DFT results

Sr2FeWO6 (P21/c)
functional: DFT (r2SCAN)
calculated gap between filled and empty bands at the mesh's k-points, which can be wider than the band gap (0 if under 0.1 eV): 0.38 eV

orthorhombic RuCo2PtAl4 intermetallic (Cmmm), -1% biaxial strain in the (001) plane
functional: DFT (PBEsol)
density of states within about 0.2 eV of the Fermi level: 0.334 states/eV per atom
energy relative to the unstrained cell: 2.378 meV/atom
mean in-plane stress, positive in tension: -3.177 GPa

tetragonal In5P3As2 (I-4m2), +0.5% uniaxial strain along [100]
functional: DFT (PBE)
volume: 28 Å³/atom

hexagonal CeCo3Ag2 intermetallic (P6/mmm)
functional: DFT (PBE)
remark: doubtful
density of states within about 0.2 eV of the Fermi level: 1.132 states/eV per atom
spin polarisation near the Fermi level: -63.28 %
largest spin moment on one atom: 1.478 μB

orthorhombic MnFeNi intermetallic (Fmm2)
functional: DFT (PBE)
net magnetic moment: 0.0 μB/atom

monoclinic silica (SiO2) (C2), -3% uniaxial strain along [010]
functional: optB88-vdW
energy relative to the unstrained cell: 3.051 meV/atom
uniaxial stress, positive in tension: -1.815 GPa

CuGeSe2 (P4mm)
functional: rVV10
density of states within about 0.2 eV of the Fermi level: 0.341 states/eV per atom
mean Fermi velocity: 6.283 10⁵ m/s

orthorhombic Si3C2Ge (Pmm2), -0.8% biaxial strain in the (010) plane
functional: PET-OMat-S (machine-learned potential)
energy relative to the unstrained cell: 0.127 meV/atom
mean in-plane stress, positive in tension: 0.308 GPa

zinc-blende aluminum antimonide, +3% biaxial strain in the (001) plane
functional: DFT (r2SCAN)
hole mass (harmonic mean over directions): 0.179 m_e
energy relative to the unstrained cell: 13.70 meV/atom
mean in-plane stress, positive in tension: 2.411 GPa
experimental value: unstrained AlSb (F-43m): hole mass = 0.4 m_e (mean value)

orthorhombic aluminum thiophosphate (AlPS4) (I222)
functional: MACE-MPA-0+D3(BJ) (machine-learned potential)
remark: doubtful: it relaxed to a cell whose proportions differ from the given one's by over 8%; without LO-TO splitting
highest zone-center phonon frequency: 570 cm-1

half-Heusler BiPdYb
functional: DFT (PBE)
formation energy: -0.8 eV/atom

monoclinic SiGe (Pm)
functional: DFT-LDA
shear modulus (Hill average): 60.16 GPa
Young's modulus (Hill average): 146.2 GPa
Poisson's ratio (Hill average): 0.215
Vickers hardness (empirical estimate): 9.084 GPa
longitudinal speed of sound in a polycrystal: 6.390 km/s

cubic potassium lanthanum titanium oxide KLaTi2O6 (Fm-3m)
functional: DFT (PBEsol)
volume: 12 Å³/atom

monoclinic SnRu3Nb3GeSi2 (Pm)
functional: PET-OMat-S (machine-learned potential)
volume: 17 Å³/atom

rhombohedral Zn7S4Se3 (R3m), R3m order with 29% unlike pairs
functional: Stillinger-Weber (force field)
shear modulus (Hill average): 31.22 GPa
Young's modulus (Hill average): 83.28 GPa
elastic constant C11: 125.3 GPa
elastic constant C12: 62.00 GPa
elastic constant C13: 60.13 GPa
elastic constant C33: 136.6 GPa

trigonal Zn8S4Te3Se (P3m1)
functional: DFT (PBE)
volume: 24 Å³/atom